DFT results

r²SCAN on HSE06 geometries gives a nearest-neighbor Hf(Al)–O(N) pair in 2H-AlN (charge -1, spin 1/2, about Cs symmetry, nucleus: Al with 4 N at 1.86 to 1.90 Å, 3.32 Å from the atom with the most spin, mean of 2 alike) (remark: the sign means little, as η is near 1) an e²qQ/h of ²⁷Al of -1.81 MHz.
DD-PBE0 on HSE06 geometries predicts that the W(i) defect in corundum (Al2O3) (charge +2, spin 1, about S6 symmetry, nucleus: Al with 6 O at 1.78 to 2.18 Å, 2.31 Å from the atom with the most spin, mean of 2 alike) has an e²qQ/h of ²⁷Al of -8.87 MHz and a ∫(ρ↑ − ρ↓) dV over the atom's Voronoi cell of 0.004 electrons.